Calculated properties

layered hexagonal Al0.67Sc0.33N (layers constrained to be planar) doped with 6.25% Be on the cation sublattice and charge-compensated by 2.08% vacancies on the N sublattice (cell and ions relaxed to zero stress, single Al29Sc16Be3N47 SQS cell) was studied in r²SCAN+rVV10 (remark: not checked against measurements), where its a equals 3.414 Å and its unit-cell parameter c equals 4.290 Å.
The initial uptake of bis(ethylcyclopentadienyl)ruthenium after the inhibitor acetylacetone (enol) (100 Pa; a full layer wherever it stays) on bare Co(0001) surface versus a methylated amorphous SiO2 surface used to model SiOCH, with 2.8 Si-CH3 and 1.4 OH per nm² (precursor partial pressure 10 Pa) was studied in transition-state theory on r²SCAN+rVV10 (no better than guessing on published processes) (remark: this method missed its lab check on sticking probabilities; first steps on ideal surfaces, not a film's selectivity; one patch of a glass that a learned potential made; the limits are for a further step that takes 1 s or no time; the slab may have a lower form; this approach missed its lab check on selectivity; uptake on Co(0001) may be too high; uptake on SiOCH may be too high), where its minimum log10 ratio of the uptake rate on Co(0001) to that on SiOCH at 150 °C equals -8.8 and its log10(uptake rate on Co(0001) / uptake rate on SiOCH) at 150 °C, upper limit equals -4.8.
an O vacancy near the interface of amorphous HfO2 on amorphous InGa3Zn2O8 (0.7 Å into the amorphous InGa3Zn2O8 from interface 1) was studied in HISS (remark: one site in one model; one charge is only metastable; the glass itself may hold the carrier; a nearby site is lower; a lower state of another sort isn't counted; includes a wider rearrangement of the stack; a lower structure may be missing; the same calculation in HSE06 missed its lab check), where its thermodynamic charge-state transition energy (+2/+1) measured from the valence band top of amorphous InGa3Zn2O8 equals 4.43 eV.
The etch step *Pt + *O → PtO(g) (the Pt is an adatom, and takes O from the terrace) on Pt(111) with a terrace O coverage of 0.9 nm⁻² (1.07 nm^2 surface supercell) was studied in r²SCAN+rVV10 (remark: not checked against measurements; its electronic state is in doubt; the product is barely a minimum), where its reverse barrier from the adsorbed products equals 0.02 eV.
an M-phase (P21/c) HfO2 (001) film with 6 layers of metal ions and vacuum on both sides (26 Å² surface cell, 2 NH3 added to each of the top and bottom faces) was studied in r²SCAN+rVV10 (remark: not checked against measurements), where its mean nearest-neighbor cation–anion distance in cation layer 1 from the surface (two-face average) equals 2.138 Å, its mean nearest-neighbor cation–anion distance in cation layer 2 from the surface (two-face average) equals 2.124 Å and its mean nearest-neighbor cation–anion distance in cation layer 3 from the surface (two-face average) equals 2.125 Å.
Within RPBE, Ti at the Σ11 (113)[1-10] symmetric tilt grain boundary in bcc Mo (1 solute atom per 0.99 nm²) (remark: only its sign in r2SCAN was checked against measurements) is found to have a Rice-Wang change in cleavage work per impurity atom (negative when embrittling), impurity at its minimum-energy site on either cleaved surface of 0.24 eV.
A H interstitial defect complexed with a substitutional B impurity at the Ga site (H_{i}–B_{Ga}) in α-GaN (charge +1, atom: N with 1 H at 1.01 Å and 3 Ga at 1.94 to 1.95 Å, 1.0 Å from the defect) was studied in HSE06 ΔSCF on r²SCAN geometries (remark: such values missed their lab check), where its ΔBE(N 1s) vs. defect-free bulk equals 1.05 eV.
Within r²SCAN+rVV10, tBuCOOH adsorbed on TiN(111), with a full layer of NH in the places of the next N (molecular adsorption, coverage 1.08 nm⁻²) (remark: an idealized termination) is found to have a deformation energy of the substrate of 0.15 eV, a deformation energy of the adsorbate of 0.07 eV, an interaction energy between the distorted adsorbate and distorted surface of -0.89 eV and an E_ads,nl (nonlocal dispersion part of the adsorption energy) of -0.34 eV.